Simulation summary

Crystal & Symmetry & Case & Theory & Remark & Result \\
\hline
diamond (C) & - & Si_i, neutral defect with 2 unpaired electrons, concentration 1 × 10²⁰ cm⁻³ & PBEsol (partly with r²SCAN force constants) + T-matrix and Boltzmann transport & the same calculation in r2SCAN missed its lab check; leaves out scattering by the defect's spin or reorientation; from a small supercell, whose images affect the defect strongly & mode-averaged phonon-defect scattering rate at ν = 4 THz 0.93 ns⁻¹; mode-averaged phonon-defect scattering rate at ν = 6 THz 6.7 ns⁻¹; mode-averaged phonon-defect scattering rate at ν = 8 THz 78 ns⁻¹; mode-averaged phonon-defect scattering rate at ν = 12 THz 320 ns⁻¹; mode-averaged phonon-defect scattering rate at ν = 16 THz 220 ns⁻¹; mode-averaged phonon-defect scattering rate at ν = 24 THz 130 ns⁻¹ \\
beta-Ga2O3 & - & Y_Ga, octahedral Ga site, neutral charge state, defect concentration 1 × 10²⁰ cm⁻³ & HSE06 (partly with r²SCAN force constants) + T-matrix and Boltzmann transport & the same calculation in r2SCAN missed its lab check; the longest shear waves are probably too slow & mode-averaged phonon-defect scattering rate at ν = 1 THz 0.23 ns⁻¹ \\
Si-I & - & Y_Si, charge state +1, off-center Y, free-carrier scattering neglected, defect concentration 1×10²⁰ cm⁻³ & HSE06 (partly with r²SCAN force constants) + T-matrix and Boltzmann transport & the same calculation in r2SCAN missed its lab check on dopants that give free carriers; rough, as its electronic state depends on the k-points & mode-averaged phonon-defect scattering rate at ν = 1 THz 0.65 ns⁻¹; mode-averaged phonon-defect scattering rate at ν = 1.5 THz 8.4 ns⁻¹; mode-averaged phonon-defect scattering rate at ν = 2 THz 230 ns⁻¹; mode-averaged phonon-defect scattering rate at ν = 3 THz 110 ns⁻¹; mode-averaged phonon-defect scattering rate at ν = 4 THz 200 ns⁻¹; mode-averaged phonon-defect scattering rate at ν = 6 THz 170 ns⁻¹ \\
2H-AlN & - & H_N, charge state 0, off-center H resembling a vacancy-interstitial pair, defect density 1e20 cm⁻³ & HSE06 (partly with r²SCAN force constants) + T-matrix and Boltzmann transport & the same calculation in r2SCAN missed its lab check & mode-averaged phonon-defect scattering rate at ν = 2 THz 1.9 ns⁻¹; mode-averaged phonon-defect scattering rate at ν = 3 THz 16 ns⁻¹; mode-averaged phonon-defect scattering rate at ν = 4 THz 110 ns⁻¹; mode-averaged phonon-defect scattering rate at ν = 6 THz 140 ns⁻¹; mode-averaged phonon-defect scattering rate at ν = 8 THz 100 ns⁻¹; mode-averaged phonon-defect scattering rate at ν = 12 THz 120 ns⁻¹ \\
β-SiC & - & H_C, neutral, off-center H, 1 unpaired electron, defect concentration 1×10²⁰ cm⁻³ & PBEsol (partly with r²SCAN force constants) + T-matrix and Boltzmann transport & the same calculation in r2SCAN missed its lab check; leaves out scattering by the defect's spin or reorientation; from a small supercell, whose images affect the defect strongly & mode-averaged phonon-defect scattering rate at ν = 2 THz 0.99 ns⁻¹; mode-averaged phonon-defect scattering rate at ν = 3 THz 7.2 ns⁻¹; mode-averaged phonon-defect scattering rate at ν = 4 THz 54 ns⁻¹; mode-averaged phonon-defect scattering rate at ν = 6 THz 210 ns⁻¹; mode-averaged phonon-defect scattering rate at ν = 8 THz 160 ns⁻¹; mode-averaged phonon-defect scattering rate at ν = 12 THz 130 ns⁻¹ \\
wurtzite GaN & P63mc & F_i, [defect] = 1×10²⁰ cm⁻³, q = -1, ignoring scattering from mobile carriers & HSE06 (partly with r²SCAN force constants) + T-matrix and Boltzmann transport & the same calculation in r2SCAN missed its lab check on dopants that give free carriers; the defect's scattering is probably a little low & mode-averaged phonon-defect scattering rate at ν = 1 THz 0.055 ns⁻¹; mode-averaged phonon-defect scattering rate at ν = 1.5 THz 0.27 ns⁻¹; mode-averaged phonon-defect scattering rate at ν = 2 THz 0.84 ns⁻¹; mode-averaged phonon-defect scattering rate at ν = 3 THz 4.1 ns⁻¹; mode-averaged phonon-defect scattering rate at ν = 4 THz 14 ns⁻¹; mode-averaged phonon-defect scattering rate at ν = 6 THz 29 ns⁻¹ \\
zinc-blende GaAs & F-43m & Al_Ga, 1 × 10²⁰ neutral defects per cubic centimeter & HSE06 (partly with r²SCAN force constants) + T-matrix and Boltzmann transport & the same calculation in r2SCAN missed its lab check & mode-averaged phonon-defect scattering rate at ν = 0.5 THz 0.0040 ns⁻¹; mode-averaged phonon-defect scattering rate at ν = 1 THz 0.072 ns⁻¹; mode-averaged phonon-defect scattering rate at ν = 1.5 THz 0.47 ns⁻¹; mode-averaged phonon-defect scattering rate at ν = 2 THz 3.1 ns⁻¹; mode-averaged phonon-defect scattering rate at ν = 3 THz 27 ns⁻¹; mode-averaged phonon-defect scattering rate at ν = 4 THz 5.6 ns⁻¹ \\
α-Al2O3 & - & Be_Al, charge state -1, off-center Be, free-carrier scattering neglected, defect concentration 1×10²⁰ cm⁻³ & r²SCAN + T-matrix and Boltzmann transport & this method missed its lab check on dopants that give free carriers; the defect's scattering is probably a little low & mode-averaged phonon-defect scattering rate at ν = 2 THz 0.23 ns⁻¹; mode-averaged phonon-defect scattering rate at ν = 3 THz 1.2 ns⁻¹; mode-averaged phonon-defect scattering rate at ν = 4 THz 4.1 ns⁻¹; mode-averaged phonon-defect scattering rate at ν = 6 THz 46 ns⁻¹; mode-averaged phonon-defect scattering rate at ν = 8 THz 64 ns⁻¹; mode-averaged phonon-defect scattering rate at ν = 12 THz 90 ns⁻¹ \\
c-In2O3 & - & vacancy on the O sublattice, 1 × 10²⁰ neutral defects per cubic centimeter & PBEsol (partly with r²SCAN force constants) + T-matrix and Boltzmann transport & the same calculation in r2SCAN missed its lab check; a lower structure may have been missed; this charge state may not be the stable one & mode-averaged phonon-defect scattering rate at ν = 0.5 THz 0.11 ns⁻¹; mode-averaged phonon-defect scattering rate at ν = 1 THz 3.3 ns⁻¹; mode-averaged phonon-defect scattering rate at ν = 1.5 THz 110 ns⁻¹; mode-averaged phonon-defect scattering rate at ν = 2 THz 53 ns⁻¹; mode-averaged phonon-defect scattering rate at ν = 3 THz 65 ns⁻¹; mode-averaged phonon-defect scattering rate at ν = 4 THz 49 ns⁻¹ \\
c-BN & - & O_N, [defect] = 1×10²⁰ cm⁻³, q = +1, ignoring scattering from mobile carriers & HSE06 (partly with r²SCAN force constants) + T-matrix and Boltzmann transport & the same calculation in r2SCAN missed its lab check on dopants that give free carriers; the defect's scattering is probably a little low & mode-averaged phonon-defect scattering rate at ν = 3 THz 0.014 ns⁻¹; mode-averaged phonon-defect scattering rate at ν = 4 THz 0.047 ns⁻¹; mode-averaged phonon-defect scattering rate at ν = 6 THz 0.27 ns⁻¹; mode-averaged phonon-defect scattering rate at ν = 8 THz 0.96 ns⁻¹; mode-averaged phonon-defect scattering rate at ν = 12 THz 7.6 ns⁻¹; mode-averaged phonon-defect scattering rate at ν = 16 THz 49 ns⁻¹ \\
zinc-blende GaP & F-43m & F on P's site, charge +2, F relaxed off the site, no free-carrier scattering, 1e20 defects/cm³ & HSE06 (partly with r²SCAN force constants) + T-matrix and Boltzmann transport & the same calculation in r2SCAN missed its lab check on dopants that give free carriers; the defect's scattering is probably a little low & mode-averaged phonon-defect scattering rate at ν = 0.5 THz 0.064 ns⁻¹; mode-averaged phonon-defect scattering rate at ν = 1 THz 1.3 ns⁻¹; mode-averaged phonon-defect scattering rate at ν = 1.5 THz 9.8 ns⁻¹; mode-averaged phonon-defect scattering rate at ν = 2 THz 56 ns⁻¹; mode-averaged phonon-defect scattering rate at ν = 3 THz 78 ns⁻¹ \\
wurtzite ZnO & P63mc & substitutional vanadium on the Zn site, [defect] = 1×10²⁰ cm⁻³, q = +3, ignoring scattering from mobile carriers & HSE06 (partly with r²SCAN force constants) + T-matrix and Boltzmann transport & the same calculation in r2SCAN missed its lab check on dopants that give free carriers; the defect's scattering is probably a little low & mode-averaged phonon-defect scattering rate at ν = 1.5 THz 6.1 ns⁻¹; mode-averaged phonon-defect scattering rate at ν = 2 THz 30 ns⁻¹; mode-averaged phonon-defect scattering rate at ν = 3 THz 140 ns⁻¹; mode-averaged phonon-defect scattering rate at ν = 4 THz 130 ns⁻¹ \\
zinc-blende AlP & F-43m & Sb on Al's site, charge +2, no free-carrier scattering, 1e20 defects/cm³ & HSE06 (partly with r²SCAN force constants) + T-matrix and Boltzmann transport & the same calculation in r2SCAN missed its lab check on dopants that give free carriers; the defect's scattering is probably a little low & mode-averaged phonon-defect scattering rate at ν = 1 THz 0.53 ns⁻¹; mode-averaged phonon-defect scattering rate at ν = 1.5 THz 3.9 ns⁻¹; mode-averaged phonon-defect scattering rate at ν = 2 THz 23 ns⁻¹; mode-averaged phonon-defect scattering rate at ν = 3 THz 210 ns⁻¹; mode-averaged phonon-defect scattering rate at ν = 4 THz 93 ns⁻¹; mode-averaged phonon-defect scattering rate at ν = 6 THz 60 ns⁻¹ \\
MgO & Fm-3m & Co_Mg, [defect] = 1×10²⁰ cm⁻³, q = +1, ignoring scattering from mobile carriers & PBEsol (partly with r²SCAN force constants) + T-matrix and Boltzmann transport & the same calculation in r2SCAN missed its lab check on dopants that give free carriers; the defect's scattering is probably a little low & mode-averaged phonon-defect scattering rate at ν = 2 THz 0.21 ns⁻¹; mode-averaged phonon-defect scattering rate at ν = 3 THz 1.3 ns⁻¹; mode-averaged phonon-defect scattering rate at ν = 4 THz 5.7 ns⁻¹; mode-averaged phonon-defect scattering rate at ν = 6 THz 57 ns⁻¹; mode-averaged phonon-defect scattering rate at ν = 8 THz 72 ns⁻¹; mode-averaged phonon-defect scattering rate at ν = 12 THz 93 ns⁻¹ \\
zinc-blende GeSi & F-43m & Nb on Si's site, ordered model, charge -1, 2 unpaired electrons, no free-carrier scattering, 1e20 defects/cm³ & HSE06 (partly with r²SCAN force constants) + T-matrix and Boltzmann transport & the same calculation in r2SCAN missed its lab check on dopants that give free carriers; leaves out scattering by the defect's spin or reorientation; from a small supercell, whose images affect the defect strongly; the real, disordered material conducts heat much less well & mode-averaged phonon-defect scattering rate at ν = 0.5 THz 0.044 ns⁻¹; mode-averaged phonon-defect scattering rate at ν = 1 THz 0.85 ns⁻¹; mode-averaged phonon-defect scattering rate at ν = 1.5 THz 8.1 ns⁻¹; mode-averaged phonon-defect scattering rate at ν = 2 THz 240 ns⁻¹; mode-averaged phonon-defect scattering rate at ν = 3 THz 140 ns⁻¹; mode-averaged phonon-defect scattering rate at ν = 4 THz 88 ns⁻¹ \\
ZnInGaO4 & R3m & Hf_Zn, ordered model, q = +2, n_def = 1×10²⁰ cm⁻³, without phonon-carrier scattering & PBEsol (partly with r²SCAN force constants) + T-matrix and Boltzmann transport & the same calculation in r2SCAN missed its lab check on dopants that give free carriers; the defect's scattering is probably a little low; the real, disordered material conducts heat much less well & mode-averaged phonon-defect scattering rate at ν = 0.5 THz 0.032 ns⁻¹; mode-averaged phonon-defect scattering rate at ν = 1 THz 0.59 ns⁻¹; mode-averaged phonon-defect scattering rate at ν = 1.5 THz 4.0 ns⁻¹; mode-averaged phonon-defect scattering rate at ν = 2 THz 27 ns⁻¹; mode-averaged phonon-defect scattering rate at ν = 3 THz 62 ns⁻¹; mode-averaged phonon-defect scattering rate at ν = 4 THz 54 ns⁻¹ \\
zinc-blende AlAs & - & P_As, 1 × 10²⁰ neutral defects per cubic centimeter & PBEsol (partly with r²SCAN force constants) + T-matrix and Boltzmann transport & the same calculation in r2SCAN missed its lab check & mode-averaged phonon-defect scattering rate at ν = 0.5 THz 0.0070 ns⁻¹; mode-averaged phonon-defect scattering rate at ν = 1 THz 0.12 ns⁻¹; mode-averaged phonon-defect scattering rate at ν = 1.5 THz 0.73 ns⁻¹; mode-averaged phonon-defect scattering rate at ν = 2 THz 3.6 ns⁻¹; mode-averaged phonon-defect scattering rate at ν = 3 THz 34 ns⁻¹; mode-averaged phonon-defect scattering rate at ν = 4 THz 78 ns⁻¹ \\
AlSb & F-43m & C_Sb, [defect] = 1×10²⁰ cm⁻³, q = -1, ignoring scattering from mobile carriers & HSE06 (partly with r²SCAN force constants) + T-matrix and Boltzmann transport & the same calculation in r2SCAN missed its lab check on dopants that give free carriers; the defect's scattering is probably a little low & mode-averaged phonon-defect scattering rate at ν = 0.5 THz 0.066 ns⁻¹; mode-averaged phonon-defect scattering rate at ν = 1 THz 1.3 ns⁻¹; mode-averaged phonon-defect scattering rate at ν = 1.5 THz 9.9 ns⁻¹; mode-averaged phonon-defect scattering rate at ν = 2 THz 44 ns⁻¹; mode-averaged phonon-defect scattering rate at ν = 3 THz 130 ns⁻¹ \\
zinc-blende InP & - & Se_P, [defect] = 1×10²⁰ cm⁻³, q = +1, ignoring scattering from mobile carriers & r²SCAN + T-matrix and Boltzmann transport & this method missed its lab check on dopants that give free carriers; the defect's scattering is probably a little low & mode-averaged phonon-defect scattering rate at ν = 0.5 THz 0.015 ns⁻¹; mode-averaged phonon-defect scattering rate at ν = 1 THz 0.48 ns⁻¹; mode-averaged phonon-defect scattering rate at ν = 1.5 THz 12 ns⁻¹; mode-averaged phonon-defect scattering rate at ν = 2 THz 25 ns⁻¹; mode-averaged phonon-defect scattering rate at ν = 3 THz 6.7 ns⁻¹ \\
zinc-blende BP & F-43m & In on B's site, neutral, 1e20 defects/cm³ & r²SCAN + T-matrix and Boltzmann transport & this method missed its lab check & mode-averaged phonon-defect scattering rate at ν = 1.5 THz 0.62 ns⁻¹; mode-averaged phonon-defect scattering rate at ν = 2 THz 2.9 ns⁻¹; mode-averaged phonon-defect scattering rate at ν = 3 THz 120 ns⁻¹; mode-averaged phonon-defect scattering rate at ν = 4 THz 250 ns⁻¹; mode-averaged phonon-defect scattering rate at ν = 6 THz 60 ns⁻¹; mode-averaged phonon-defect scattering rate at ν = 8 THz 120 ns⁻¹ \\
beta-Si3N4 & P63/m & Cr_Si, neutral defect with 2 unpaired electrons, concentration 1 × 10²⁰ cm⁻³ & PBEsol (partly with r²SCAN force constants) + T-matrix and Boltzmann transport & the same calculation in r2SCAN missed its lab check; leaves out scattering by the defect's spin or reorientation; this method makes the pure crystal's conductivity far too high & mode-averaged phonon-defect scattering rate at ν = 2 THz 0.74 ns⁻¹; mode-averaged phonon-defect scattering rate at ν = 3 THz 8.2 ns⁻¹; mode-averaged phonon-defect scattering rate at ν = 4 THz 24 ns⁻¹; mode-averaged phonon-defect scattering rate at ν = 6 THz 150 ns⁻¹; mode-averaged phonon-defect scattering rate at ν = 8 THz 110 ns⁻¹; mode-averaged phonon-defect scattering rate at ν = 12 THz 87 ns⁻¹ \\
diamond-cubic Ge & - & Ti_Ge, 1 × 10²⁰ neutral defects per cubic centimeter & r²SCAN + T-matrix and Boltzmann transport & this method missed its lab check & mode-averaged phonon-defect scattering rate at ν = 0.5 THz 0.11 ns⁻¹; mode-averaged phonon-defect scattering rate at ν = 1 THz 2.2 ns⁻¹; mode-averaged phonon-defect scattering rate at ν = 1.5 THz 20 ns⁻¹; mode-averaged phonon-defect scattering rate at ν = 2 THz 120 ns⁻¹; mode-averaged phonon-defect scattering rate at ν = 3 THz 66 ns⁻¹; mode-averaged phonon-defect scattering rate at ν = 4 THz 10 ns⁻¹ \\